{"formula": "AlN", "sg": "P63mc", "case": "cleavage through a sheet of Cd on Al sites in the (10-10) plane, wurtzite structure, 1.62 Cd per nm² or 1 per 4 primitive cells of the plane, neutral cell, cut between atomic planes 1.79 Å apart, with Al and N outermost on both sides", "xc": "DFT (r2SCAN)", "unrelaxed E_sep (opening δ = 0.25 Å) [J m⁻²]": 0.539, "unrelaxed E_sep (opening δ = 0.45 Å) [J m⁻²]": 1.325, "unrelaxed E_sep (opening δ = 0.65 Å) [J m⁻²]": 2.133, "unrelaxed E_sep (opening δ = 0.9 Å) [J m⁻²]": 3.024, "unrelaxed E_sep (opening δ = 1.4 Å) [J m⁻²]": 4.252, "unrelaxed E_sep (opening δ = 2.2 Å) [J m⁻²]": 5.099}
{"formula": "hexagonal Mg", "sg": "P6_3/mmc", "case": "(10-10) cleavage, cleaved between atomic layers spaced 1.83 Å apart", "xc": "DFT (r2SCAN)", "unrelaxed E_sep (opening δ = 1.05 Å) [J m⁻²]": 0.681, "unrelaxed E_sep (opening δ = 1.4 Å) [J m⁻²]": 0.904, "unrelaxed E_sep (opening δ = 1.9 Å) [J m⁻²]": 1.122, "unrelaxed E_sep (opening δ = 2.6 Å) [J m⁻²]": 1.289, "unrelaxed E_sep (opening δ = 3.6 Å) [J m⁻²]": 1.393, "unrelaxed W_sep at large separation [J m⁻²]": 1.441}
{"formula": "cubic Rh", "sg": "Fm-3m", "case": "(111) cleavage with Pd replacing Rh atoms at the fracture plane, Pd areal density 4.0 nm⁻², i.e. 1 per 4 in-plane primitive cells, uncharged cell, interlayer spacing 2.19 Å at the cut", "xc": "DFT (r2SCAN)", "remark": "r2SCAN probably overstates the clean faces' magnetism", "unrelaxed E_sep (opening δ = 0.25 Å) [J m⁻²]": 0.418, "unrelaxed E_sep (opening δ = 0.45 Å) [J m⁻²]": 1.033, "unrelaxed E_sep (opening δ = 0.65 Å) [J m⁻²]": 1.667, "unrelaxed E_sep (opening δ = 0.9 Å) [J m⁻²]": 2.363, "unrelaxed E_sep (opening δ = 1.4 Å) [J m⁻²]": 3.322, "unrelaxed E_sep (opening δ = 2.2 Å) [J m⁻²]": 3.995}
{"formula": "cubic BeTe", "sg": "F-43m", "case": "(100) cleavage, interlayer spacing 1.42 Å at the cut, Be termination on one face and Te on the other", "xc": "DFT (r2SCAN)", "unrelaxed E_sep (opening δ = 0.15 Å) [J m⁻²]": 0.057, "unrelaxed E_sep (opening δ = 0.3 Å) [J m⁻²]": 0.214, "unrelaxed E_sep (opening δ = 0.45 Å) [J m⁻²]": 0.447, "unrelaxed E_sep (opening δ = 0.6 Å) [J m⁻²]": 0.734, "unrelaxed E_sep (opening δ = 0.8 Å) [J m⁻²]": 1.169, "unrelaxed E_sep (opening δ = 0.95 Å) [J m⁻²]": 1.514}
{"formula": "cubic Ir", "sg": "Fm-3m", "case": "(111) cleavage with Rh replacing Ir atoms at the fracture plane, Rh areal density 3.91 nm⁻², i.e. 1 per 4 in-plane primitive cells, uncharged cell, interlayer spacing 2.22 Å at the cut", "xc": "DFT (r2SCAN)", "unrelaxed E_sep (opening δ = 0.25 Å) [J m⁻²]": 0.571, "unrelaxed E_sep (opening δ = 0.45 Å) [J m⁻²]": 1.376, "unrelaxed E_sep (opening δ = 0.65 Å) [J m⁻²]": 2.183, "unrelaxed E_sep (opening δ = 0.9 Å) [J m⁻²]": 3.039, "unrelaxed E_sep (opening δ = 1.4 Å) [J m⁻²]": 4.145, "unrelaxed E_sep (opening δ = 2.2 Å) [J m⁻²]": 4.842}